Computed values

r2SCAN run on Bi2MgO5 (space group Pbca) finished: volume = 14.0 Å³/atom
r2SCAN run on takedaite (Ca3(BO3)2) finished: formation energy = -3.15 eV/atom [measured: formation enthalpy -3420 kJ/mol (298 K)]
r2SCAN+rVV10 run on GdO (space group #164) finished: formation energy = -3.10 eV/atom
r2SCAN run on CsWO3F (space group P-6) finished: calculated least direct gap = 3.91 eV
r2SCAN+rVV10 run on Cd2BeTe3 (space group #36) finished: density = 5.71 g/cm³, cohesive energy = 2.83 eV/atom
r2SCAN run on SrCa2SbBO3 (space group #194) finished: formation energy = -2.58 eV/atom
r2SCAN+U+rVV10 run on Cs2La2Ti3O10 (space group C2/c) finished: volume = 14.3 Å³/atom
r2SCAN+U run on Na2CrO4 (space group R-3), (11-20) surface, no spin finished: ionization potential = 6.86 eV
HSEsol run on MgSi2O5 (space group Ima2) finished: magnetic moment = 0.00 μB/atom
r2SCAN+rVV10 run on rock salt NaH finished: formation energy = -0.31 eV/atom [measured: formation enthalpy -13.7 kcal/mol (rock-salt, 298 K)]
r2SCAN+rVV10 run on LaSc2AlN4 (space group Cmcm) finished: volume = 12.6 Å³/atom
r2SCAN+rVV10 run on hcp Cd (space group P63/mmc), (10-12) surface (remark: perhaps lowered by a distortion) finished: surface energy = 0.74 J/m2 [measured: Cd (phase not stated): mean surface energy 0.67 J/m² (573 K)]
derived from HSE06, and from the study of self-trapping (r2SCAN+rVV10, with the carrier's self-interaction removed) run on Rb2GeCl4 (space group #62) finished: calculated band gap less the depth of the self-trapped hole's level = 2.12 eV
HSE06 run on RbSr3Cu11CoO16 (space group #8) finished: calculated band gap = 2.01 eV
PBEsol run on TlLaO3 (space group Pnma) finished: magnetic moment = 0.00 μB/atom
r2SCAN run on VZn(0 0 1) slab (space group #67) finished: surface energy = 0.85 J/m2